Calculated properties

PBEsol predicts that Co2Pt2Ni (Imm2) (-2.25% biaxial strain in the (001) plane) has a volume of 12.2 Å³ per atom. EAM (force field) predicts that PtCu3Al6 (P3m1) has a volume of 16.0 Å³ per atom.